compound	symmetry	case	functional	theoretical E_g (direct) [eV]
GeSi2N4	Pm	+3% uniaxial strain along [010], other dimensions held	HSE06@PBE	4.988